Co2GeAs (space group P21/c, monoclinic) by r²SCAN => plasma frequency 2.89 eV, rms Fermi velocity 4.47 ×10⁵ m/s, resistivity times mean free path 27.7 ×10⁻¹⁶ Ω m², lowest plasma frequency 2.18 eV, highest plasma frequency 3.76 eV, resistivity times mean free path along best axis 17.0 ×10⁻¹⁶ Ω m²
Sc2Mn12GaGe11 (space group P-6m2, hexagonal) by r²SCAN => plasma frequency 2.31 eV, rms Fermi velocity 3.13 ×10⁵ m/s, resistivity times mean free path 31.0 ×10⁻¹⁶ Ω m², lowest plasma frequency 1.60 eV, highest plasma frequency 2.59 eV, resistivity times mean free path along best axis 24.6 ×10⁻¹⁶ Ω m²
Sr2NiRhGa4 (space group Amm2, orthorhombic) by r²SCAN => plasma frequency 4.08 eV, rms Fermi velocity 5.39 ×10⁵ m/s, resistivity times mean free path 16.9 ×10⁻¹⁶ Ω m², lowest plasma frequency 3.15 eV, highest plasma frequency 4.89 eV, resistivity times mean free path along best axis 12.1 ×10⁻¹⁶ Ω m²
Sc4Zr2Ga3N3 (space group C2/c) by r²SCAN => plasma frequency 3.35 eV, rms Fermi velocity 4.21 ×10⁵ m/s, resistivity times mean free path 19.7 ×10⁻¹⁶ Ω m², lowest plasma frequency 1.84 eV, highest plasma frequency 3.91 eV, resistivity times mean free path along best axis 14.9 ×10⁻¹⁶ Ω m²
Ce2Sc2Si2C (space group I4/mmm, tetragonal) by r²SCAN => plasma frequency 1.18 eV, rms Fermi velocity 2.22 ×10⁵ m/s, resistivity times mean free path 108 ×10⁻¹⁶ Ω m², lowest plasma frequency 1.08 eV, highest plasma frequency 1.22 eV, resistivity times mean free path along best axis 99.3 ×10⁻¹⁶ Ω m²
CrMo2Te6 (space group C2/m) by r2SCAN+rVV10 => plasma frequency 2.02 eV, rms Fermi velocity 3.63 ×10⁵ m/s, resistivity times mean free path 46.5 ×10⁻¹⁶ Ω m², lowest plasma frequency 1.61 eV, highest plasma frequency 2.50 eV, resistivity times mean free path along best axis 31.2 ×10⁻¹⁶ Ω m²
Y3IrAgAuIn3 (space group P-6) by r²SCAN => plasma frequency 3.63 eV, rms Fermi velocity 4.81 ×10⁵ m/s, resistivity times mean free path 20.2 ×10⁻¹⁶ Ω m², lowest plasma frequency 2.66 eV, highest plasma frequency 5.04 eV, resistivity times mean free path along best axis 11.2 ×10⁻¹⁶ Ω m²
Np2Ir3Zn (space group R-3m) by r²SCAN => plasma frequency 3.13 eV, rms Fermi velocity 2.91 ×10⁵ m/s, resistivity times mean free path 16.8 ×10⁻¹⁶ Ω m², lowest plasma frequency 2.98 eV, highest plasma frequency 3.39 eV, resistivity times mean free path along best axis 15.0 ×10⁻¹⁶ Ω m²
YNiGe (space group Pnma, orthorhombic) by r²SCAN => plasma frequency 3.54 eV, rms Fermi velocity 3.95 ×10⁵ m/s, resistivity times mean free path 16.3 ×10⁻¹⁶ Ω m², lowest plasma frequency 3.09 eV, highest plasma frequency 4.27 eV, resistivity times mean free path along best axis 10.9 ×10⁻¹⁶ Ω m²
ZrIr6Al5 (space group Cmmm, orthorhombic) by r²SCAN => plasma frequency 4.62 eV, rms Fermi velocity 7.00 ×10⁵ m/s, resistivity times mean free path 16.6 ×10⁻¹⁶ Ω m², lowest plasma frequency 3.33 eV, highest plasma frequency 6.27 eV, resistivity times mean free path along best axis 8.56 ×10⁻¹⁶ Ω m²
MgAg2In (space group P4/mmm, tetragonal) by r²SCAN => plasma frequency 7.31 eV, rms Fermi velocity 12.2 ×10⁵ m/s, resistivity times mean free path 11.9 ×10⁻¹⁶ Ω m², lowest plasma frequency 6.56 eV, highest plasma frequency 7.66 eV, resistivity times mean free path along best axis 11.1 ×10⁻¹⁶ Ω m²
BiSc6Se3S2 (space group C2/m, monoclinic) by r²SCAN => plasma frequency 2.61 eV, rms Fermi velocity 3.48 ×10⁵ m/s, resistivity times mean free path 28.0 ×10⁻¹⁶ Ω m², lowest plasma frequency 1.88 eV, highest plasma frequency 3.60 eV, resistivity times mean free path along best axis 17.0 ×10⁻¹⁶ Ω m²
Nb5Mo4Al (space group P4/mmm, tetragonal) by r²SCAN => plasma frequency 4.44 eV, rms Fermi velocity 5.20 ×10⁵ m/s, resistivity times mean free path 14.1 ×10⁻¹⁶ Ω m², lowest plasma frequency 3.31 eV, highest plasma frequency 4.91 eV, resistivity times mean free path along best axis 11.9 ×10⁻¹⁶ Ω m²
Sr2In3Sn3 (space group Pmmm, orthorhombic) by r²SCAN => plasma frequency 6.27 eV, rms Fermi velocity 9.38 ×10⁵ m/s, resistivity times mean free path 12.7 ×10⁻¹⁶ Ω m², lowest plasma frequency 5.89 eV, highest plasma frequency 6.59 eV, resistivity times mean free path along best axis 11.5 ×10⁻¹⁶ Ω m²
LaYS2 (space group P4/mmm) by r²SCAN => plasma frequency 6.07 eV, rms Fermi velocity 7.58 ×10⁵ m/s, resistivity times mean free path 11.1 ×10⁻¹⁶ Ω m², lowest plasma frequency 6.05 eV, highest plasma frequency 6.12 eV, resistivity times mean free path along best axis 10.8 ×10⁻¹⁶ Ω m²
AgAl4 (space group I4/m, tetragonal) by r²SCAN => plasma frequency 9.49 eV, rms Fermi velocity 13.2 ×10⁵ m/s, resistivity times mean free path 7.63 ×10⁻¹⁶ Ω m², lowest plasma frequency 9.09 eV, highest plasma frequency 10.23 eV, resistivity times mean free path along best axis 6.55 ×10⁻¹⁶ Ω m²
WCr3 (space group Fm-3m, cubic) by r²SCAN => plasma frequency 3.24 eV, rms Fermi velocity 5.10 ×10⁵ m/s, resistivity times mean free path 25.4 ×10⁻¹⁶ Ω m², spin polarisation of current 17 %
ZnGa6Al2 (space group P-6m2, hexagonal) by r²SCAN => plasma frequency 10.59 eV, rms Fermi velocity 13.9 ×10⁵ m/s, resistivity times mean free path 6.48 ×10⁻¹⁶ Ω m², lowest plasma frequency 10.56 eV, highest plasma frequency 10.66 eV, resistivity times mean free path along best axis 6.44 ×10⁻¹⁶ Ω m²
Zr6Si2P (space group P-62m, hexagonal) by r²SCAN => plasma frequency 2.39 eV, rms Fermi velocity 4.11 ×10⁵ m/s, resistivity times mean free path 36.2 ×10⁻¹⁶ Ω m², lowest plasma frequency 1.67 eV, highest plasma frequency 3.39 eV, resistivity times mean free path along best axis 18.3 ×10⁻¹⁶ Ω m²
FeCo4Al (space group C2/m, monoclinic) by r²SCAN => plasma frequency 5.72 eV, rms Fermi velocity 4.27 ×10⁵ m/s, resistivity times mean free path 9.73 ×10⁻¹⁶ Ω m², lowest plasma frequency 5.40 eV, highest plasma frequency 6.05 eV, resistivity times mean free path along best axis 8.34 ×10⁻¹⁶ Ω m²
NaAuGe (space group Imm2, orthorhombic) by r²SCAN => plasma frequency 4.66 eV, rms Fermi velocity 8.06 ×10⁵ m/s, resistivity times mean free path 19.1 ×10⁻¹⁶ Ω m², lowest plasma frequency 3.24 eV, highest plasma frequency 5.70 eV, resistivity times mean free path along best axis 12.9 ×10⁻¹⁶ Ω m²
La6Os2PtBr3 (space group C2/m) by r2SCAN+rVV10 => plasma frequency 2.51 eV, rms Fermi velocity 4.13 ×10⁵ m/s, resistivity times mean free path 34.8 ×10⁻¹⁶ Ω m², lowest plasma frequency 0.84 eV, highest plasma frequency 3.02 eV, resistivity times mean free path along best axis 24.3 ×10⁻¹⁶ Ω m²
CuMn2Se2S2 (space group F-43m, cubic) by r²SCAN => plasma frequency 2.19 eV, rms Fermi velocity 3.04 ×10⁵ m/s, resistivity times mean free path 35.3 ×10⁻¹⁶ Ω m², spin polarisation of current 100 %
Ca2PtAuAl4 (space group Amm2, orthorhombic) by r²SCAN => plasma frequency 4.73 eV, rms Fermi velocity 6.85 ×10⁵ m/s, resistivity times mean free path 16.0 ×10⁻¹⁶ Ω m², lowest plasma frequency 4.06 eV, highest plasma frequency 5.34 eV, resistivity times mean free path along best axis 13.6 ×10⁻¹⁶ Ω m²